{"formula": "Cs₂Rb₂PtO₄", "sg": "C2/m", "xc": "HSE06", "calculated minimum direct band gap [eV]": 1.48}
{"formula": "ordered BaPt₃As₀.₅P₀.₅", "sg": "R3̄m", "xc": "r2SCAN", "number of electrons in occupied 4p states per As atom": 3.7, "normalized first moment of the occupied As 4p projected density of states about EF [eV]": -4.85, "number of electrons in occupied 3p states per P atom": 3.7, "normalized first moment of the occupied P 3p projected density of states about EF [eV]": -5.60}
{"formula": "Ta₅Nb₄Sn₂", "sg": "P1̄", "xc": "r2SCAN", "V/N [Å³ per atom]": 18.8}
{"formula": "ScRuIrGa", "sg": "Pmmm", "xc": "r2SCAN", "single-crystal elastic constant C11 [GPa]": 295, "single-crystal elastic constant C12 [GPa]": 130, "single-crystal elastic constant C13 [GPa]": 159, "single-crystal elastic constant C22 [GPa]": 304, "single-crystal elastic constant C23 [GPa]": 151, "single-crystal elastic constant C33 [GPa]": 305}
{"formula": "ScZrPd", "sg": "P4mm", "xc": "r2SCAN", "partial DOS of Sc 3d states at EF per eV and Sc atom": 0.72, "partial DOS of Zr 4d states at EF per eV and Zr atom": 0.78, "partial DOS of Pd 4d states at EF per eV and Pd atom": 0.20}
{"formula": "YScGa₆", "sg": "P6̄m2", "xc": "r2SCAN", "number of electrons in occupied 4p states per Ga atom": 2.1, "normalized first moment of the occupied Ga 4p projected density of states about EF [eV]": -3.70}
{"formula": "SrLa3V4O16", "sg": "P-4m2", "xc": "r2SCAN", "E_form [eV atom⁻¹]": -3.10}
{"formula": "La₆Ir₃Sn", "sg": "P2₁/m", "xc": "r2SCAN", "total DOS at the Fermi energy calculated with SOC [per eV per atom]": 0.67}